Compound	Space group	System	Method	Remark	Result
adsorbate-free Mo(110)	-	surface Mo atom (bonded to 10 Mo, and to Si of the adsorbate; 0.1 Å above the adsorbate-free surface's top heavy atom) beside reacted SiHCl3 (split into SiH (on Mo) and 3 × Cl (on Mo)), coverage = 0.89/nm2	PBEsol ΔSCF on r²SCAN+rVV10 geometries	its lab check passed, but had no case like this; other products may be lower	core-level Mo 3d5/2 binding energy (from the Fermi level, calibrated to one measured line) 227.74 eV; core-level Mo 3d5/2 binding-energy shift (relative to the substrate's own line) -0.16 eV
gaseous Ta(O)H2⁻	-	singlet, anion of: dihydridooxotantalum	PBE0-D3(BJ)//ωB97X-D3(BJ)	a ground state's spin is unsure	electronic energy of the triplet relative to the singlet -0.08 eV
bare Ir(111)	-	C atom (bonded to H and 2 O) of intact adsorbed HCOOH, coverage 0.98 per nm²	r²SCAN ΔSCF on r²SCAN+rVV10 geometries	not checked against measurements	core-level C 1s binding-energy shift (relative to C bonded to H and 2 O in gaseous HCOOH, after adding the adsorbate-free surface's work function) -2.63 eV; initial-state part of the C 1s shift (relative to C bonded to H and 2 O in gaseous HCOOH, after adding the adsorbate-free surface's work function) 1.67 eV; final-state (screening) part of the C 1s shift (relative to C bonded to H and 2 O in gaseous HCOOH, after adding the adsorbate-free surface's work function) -4.30 eV
silicon	-	complex of interstitial iron and a tin substitutional, charge +1, spin 3/2, about C2v symmetry, nucleus: Si with 4 Si at 2.35 to 2.39 Å and 1 Fe at 2.79 Å, 2.79 Å from the atom with the most spin	DD-PBE0 on HSE06 geometries	-	net spin on the atom (in its Voronoi cell) -0.014 electrons
carbon	Fd3̄m	complex of interstitial hydrogen and a native carbon interstitial, charge +1, Cs symmetry, local vibrational mode: the highest of 6 found about its light atoms, mainly a stretch of C-H	PBEsol at r²SCAN's lattice	-	harmonic wavenumber 3649 cm-1
elementary reaction *Al(acac)Cl₂ → *Al(acac)Cl + *Cl over Al/Ni-terminated NiAl(110)	-	acac: acetylacetonate	harmonic transition-state theory on rev-vdW-DF2	this method missed its lab check on barriers	log10 of the forward rate constant in s⁻¹ (200 °C) 12.5; log10 of the forward rate constant in s⁻¹ (300 °C) 12.6; log10 of the forward rate constant in s⁻¹ (400 °C) 12.6; log10 of the backward rate constant in s⁻¹ (300 °C, per site at unit coverages) 11.1; log10 of the reaction probability per collision from the gas (300 °C) 0.0
gas-phase reaction SiH3OCH(CH2N(CH3)2)(CH3) → CH3N(CH2)CH3 + SiH3OCHCH3	-	-	optB88-vdW//PBE0-D3(BJ)	not checked against measurements	reaction enthalpy at 298 K 305.6 kJ/mol
reaction of the HF₂⁻ anion with Si(OSiH₃)₂(OH)–OSiH₃ (model compound for SiO₂) that cleaves the Si–O linkage in water	-	associative pathway, 3 additional explicit waters, etchant concentration 1 mol/L	PBE0-D3(BJ)/SMD//B3LYP-D4	this method missed its lab check	Gibbs energy of the reactant complex relative to the separated reactants (25 °C) 19.9 kJ/mol; Gibbs energy of the first transition state relative to the separated reactants (Si-F forms and 2 H transfers, 25 °C) 53.0 kJ/mol; Gibbs energy of the first intermediate relative to the separated reactants (adduct, 25 °C) 39.5 kJ/mol; Gibbs energy of the second transition state relative to the separated reactants (H transfer, 25 °C) 48.2 kJ/mol; Gibbs energy of the second intermediate relative to the separated reactants (adduct, 25 °C) 44.9 kJ/mol; Gibbs energy of the third transition state relative to the separated reactants (Si-O breaks, 25 °C) 52.9 kJ/mol
wet chemical oxidation of the Ge-Si bond in SiGe (cluster model GeH₂(SiH₃)-SiH₃) by HO₂⁻ in water	-	no additional explicit water molecules, 1 M etchant, stepwise oxidation	r²SCAN-D4/SMD//B3LYP-D4	this method missed its lab check; the change with temperature is unreliable; with so few waters the separated reactants lie too high, so the etchant seems too reactive; ωB97M-V's barriers for Ge and SiGe are far above those from measured etch rates	log10 of the Eyring rate per bond in s⁻¹ (80 °C, 1 mol/L of etchant) 8.1
wurtzite Al₀.₇₅Sc₀.₂₅N with 8.33% Gd on the cation sublattice	-	fully relaxed, single Al₃₂Sc₁₂Gd₄N₄₈ SQS	DFT-PBEsol	the same calculation in r2SCAN+rVV10 missed its lab check	electromechanical coupling kt² 18.8 %
amorphous In-Ga-Zn oxide (In:Ga:Zn = 1:3:2)	-	O atom (bonded to 2 In and 2 Zn at 1.97 to 2.26 Å), defect-free, quenched sample 7	LAK on r²SCAN geometries	such values missed their lab check; a learned potential made the glass; the sign means little, as η is near 1	quadrupole coupling C_Q of ¹⁷O 1.29 MHz
bare Rh(111)	-	surface Rh atom (bonded to 9 Rh, and to P and Cl of the adsorbate; 0.2 Å above the adsorbate-free surface's top heavy atom) beside reacted PCl3 (split into P (on Rh) and 3 × Cl (on Rh)), coverage 1.01 per nm²	RPBE ΔSCF on r²SCAN+rVV10 geometries	its lab check passed, but had no case like this; other products may be lower	core-level Rh 3d5/2 binding energy (from the Fermi level, calibrated to one measured line) 306.98 eV; core-level Rh 3d5/2 binding-energy shift (relative to the substrate's own line) -0.24 eV
the gas-phase dissociative ionization e⁻ + SnMe2(iPr) → SnMe(iPr)⁺ + CH3 + 2 e⁻	-	-	PBE0-D3(BJ)//ωB97X-D3(BJ)	not checked against measurements	thermochemical threshold energy at 0 K 8.91 eV
Co-doped Al(111) (one substitutional dopant, site 4.7 Å below the surface)	-	-	BEEF-vdW on rescaled rev-vdW-DF2 geometries	the same calculation in rev-vdW-DF2 missed its lab check on pure metals; a lower magnetic state may have been missed	substitution energy (Co taken from ferromagnetic solid Co, Al returned to solid Al) -0.62 eV
H-loss channel forming CF₃OCF₂⁻ in DEA to gaseous CF₃OCHF₂	-	parent molecule: difluoromethyl trifluoromethyl ether	ωB97M-V//ωB97X-D3(BJ)	not checked against measurements	thermochemical threshold energy at 0 K 2.15 eV
gas-phase ion-pair formation e⁻ + CF2=CFCH=CH2 → CF2CFCHCH⁺ (rearranged) + H⁻ + e⁻	-	parent molecule: 1,1,2-trifluoro-1,3-butadiene	ωB97M-V//ωB97X-D3(BJ)	not checked against measurements	thermochemical threshold energy at 0 K 11.11 eV
a-InGaZnO₄ obtained at a quenching rate of 270 K ps⁻¹	-	In atom (bonded to 5 O and 1 H; to 6 O without the defect; 2.13 Å from the defect) at an O vacancy holding one H (charge +1; as H on metal; the missing O was bonded to 1 In, 1 Ga and 1 Zn; nearest metals Ga at 1.8 Å, Zn at 1.9 Å, In at 2.2 Å, Zn at 3.2 Å and Ga at 3.2 Å)	DFT (r2SCAN)	such values missed their lab check, which had only other elements; a learned potential made the glass	quadrupole coupling C_Q of ¹¹⁵In 203 MHz; field-gradient asymmetry η 0.26
polar orthorhombic HfO₂ (space group 29) with a cation-site Zr fraction of 50%	-	zero stress, single Hf₁₆Zr₁₆O₆₄ SQS, single domain, axis 1 ∥ long axis, axis 3 ∥ P (fluorite reference)	DFT (LDA)	not checked against measurements	elastic constant C44 92 GPa; elastic constant C55 98 GPa; elastic constant C66 138 GPa
(0001) face of 4H-SiC with a single OH on every outermost silicon	-	MoCl5 adsorbed, cell footprint 0.98 nm², gas pressure set to 10 Pa	transition-state theory on optB88-vdW//r²SCAN+rVV10	not checked against measurements; on the hexagonally stacked one of this polytype's two terraces	log10 of the equilibrium fractional coverage by the intact molecule, ignoring reactions (250 °C) -8.0
Zn replacing one Ge atom in isolated 1L puckered GeSe	-	-	dielectric-dependent range-separated hybrid r²SCAN	the defect holds the carrier little better than the perfect sheet does; an unsure charge correction; such values missed their lab check	transition level above valence band (-1/-2) 2.28 eV; transition level below conduction band (-1/-2) 0.37 eV; transition level relative to the vacuum level (-1/-2) -3.23 eV
GaMe3 adsorbed on hydroxylated monoclinic HfO2(-111), with 2.3 terminal OH and 2.3 bridging OH per nm²	-	coverage 0.76 per nm², intact	RPA@PBEsol//r²SCAN+rVV10	not checked against measurements	adsorption energy (negative if bound) -1.10 eV
vapor-phase ligand metathesis of SiHCl₃ with Zn(C₂H₅)₂ giving SiHCl₂CH₂CH₃ and Zn(C₂H₅)Cl	-	-	ωB97X-D3(BJ)	-	Si-C distance (new bond in the first product) 1.85 Å; Si-C Mayer bond order (new bond in the first product) 1.10; Hirshfeld charge on the Si in the first product 0.36 e; Zn-Cl distance (new bond in the second product) 2.11 Å; Zn-Cl Mayer bond order (new bond in the second product) 1.02; Hirshfeld charge on the Zn in the second product 0.50 e
gas-phase dissociative electron attachment e⁻ + GeMe3I → GeMe3 + I⁻	-	-	B2GP-PLYP-D3(BJ)//ωB97X-D3(BJ)	not checked against measurements	thermochemical threshold energy at 0 K 0.31 eV
gas-phase reaction ZnCl(NHEt) → ZnHCl + HN=CHMe	-	-	PBE0-D3(BJ)	not checked against measurements	activation enthalpy at 298 K (one step) 167.9 kJ/mol; activation entropy at 298 K and 1 bar (one step) -12 J/(mol K)
La2C2Cl	C2/c	r2SCAN structure, axes b < c < a	PBEsol + Boltzmann transport with a constant mean free path	not checked against measurements	transverse orbital magnetoresistance Δρ/ρ (averaged over three axes, with field times mean free path at 100 T nm) 1.5 %; transverse orbital magnetoresistance Δρ/ρ (averaged over three axes, with field times mean free path at 1000 T nm) 40 %; longitudinal orbital magnetoresistance Δρ/ρ (averaged over three axes, with field times mean free path at 100 T nm) 1.5 %; longitudinal orbital magnetoresistance Δρ/ρ (averaged over three axes, with field times mean free path at 1000 T nm) 30 %
gas-phase reaction Ti(NMe2)3(OH) → Ti(NMe2)2(OH) + NMe2	-	-	a collision-limit estimate on ωB97M-V//PBE0-D3(BJ)	not checked against measurements; unsure, as CCSD(T) disagrees	log10 of an upper bound on the high-pressure rate constant in s⁻¹ (200 °C) -13.7; log10 of an upper bound on the high-pressure rate constant in s⁻¹ (300 °C) -7.9; log10 of an upper bound on the high-pressure rate constant in s⁻¹ (400 °C) -3.7
elementary step SiCl₂I₂* + * → SiCl₂I* + I* on tetragonal MoSi₂(112) with Si termination	-	-	RPBE//rev-vdW-DF2	an adsorbate has partly split; the reactant is unbound in this method, so this means little	activation barrier from the adsorbed reactant 0.02 eV
removal of one oxygen atom from an isolated WO₃ molecule to leave WO₂	-	-	r²SCAN-D4//ωB97X-D3(BJ)	not checked against measurements	bond dissociation energy at 0 K 6.37 eV
the intermediate in the aqueous cleavage of the Al-N bond of [Al(OH)3-NH2]⁻ (a cluster model of AlN in an alkali) by F⁻	-	3 further explicit waters, etchant at 1 mol/L, a path on which the metal first binds the new group; at this point: with the bond whole and a new group other than water on the metal	B3LYP-D4/C-PCM	continuum solvation is poor at so high a charge	Al-N distance (bond to the leaving group) 2.069 Å; Al-F distance (new bond) 1.823 Å; angle between the new bond and the bond to the leaving group 179 degrees
NHNH adsorbed on Ru(10-11)	-	-	optB88-vdW//rev-vdW-DF2	the same calculation in rev-vdW-DF2 missed its lab check	adsorption energy (negative if bound) -3.32 eV; formation energy (against NH3(g) and H2(g)) -0.15 eV
Nb in place of one W atom 2.2 Å below the W(110) surface	-	-	rev-vdW-DF2	this method missed its lab check on pure metals	substitution energy (Nb taken from solid Nb, W returned to solid W) -0.39 eV; segregation energy (from the like site 4.4 Å deep, negative if this site is favored) 0.00 eV
Si adatom on CaSi₂(101̄1) (R3̄m, Ca/Si-terminated)	-	ideal bulk truncation, energetically most favorable termination	RPBE	the same calculation in r2SCAN missed its lab check on pure metals' adatoms; uses lower magnetic states in which it wasn't relaxed; this ideal face wouldn't be stable in equilibrium	migration barrier (along [010]) 1.26 eV